r2SCAN+rVV10 run on α-cristobalite SiO₂(101) slab bearing 4.9 single silanols (≡Si-OH) per square nanometer of surface, band of the umbrella of CH3 bonded to N (4 modes per cell) at the reacting site after the step O-Mo(NMe2)3* → O-MoH(NMe2)2* + MeN=CH2 (earlier: Mo(NMe2)4 binds at O-H and loses NMe2 as HNMe2), 1.6 nm² supercell (remark: such values missed their lab check in r2SCAN+rVV10; the product may have lower forms) finished: intensity-weighted band center in the harmonic approximation = 1430 cm-1, vibrational wavenumber in the harmonic approximation with hydrogen exchanged for deuterium = 1081 cm-1